{"compound": "AcLaS4", "space_group": "No. 8", "method": "PET-OMat-S (machine-learned potential)", "lowest zone-center optical phonon frequency (negative if imaginary) [cm^-1]": 61.15}
{"compound": "copper germanium sulfide", "space_group": "No. 44", "system": "Ge-site Sn, sublattice concentration 1/5", "method": "HSE06", "mean density of states in a window of roughly ±0.4 eV centred on EF [states/eV per atom]": 0.014}